DFT results

Q: What does r2SCAN give for Te substituting for S (next to 1 Cd and 3 Mg) in Mg3Cd4S4Se3 [P1] (1 in 8)?
A: The unit-cell edge length a is 4.215 Å, the lattice parameter b is 9.377 Å, the unit-cell parameter c is 10.32 Å, the average distance from the impurity site to the 4 nearest atoms is 2.751 Å and the atomic volume change ΔΩ/Ω0 is 2.811 %.

Q: What does LDA give for a (100)-oriented surface of tetragonal Sc5SbTe4 [No. 87] (d_slab = 9.2 Å)?
A: The calculated E_gap is 0.00 eV.